First-principles data

Compound & Space group & Functional & Remark & Hole conductivity effective mass (directional harmonic mean) [m₀] \\
\hline
titanium orthosilicate & F$\bar{4}$3m, #216 & PW91 & doubtful & 1.565 \\
B$_2$AlAs$_3$ & Imm2, #44 & LDA (VWN) & - & 0.243 \\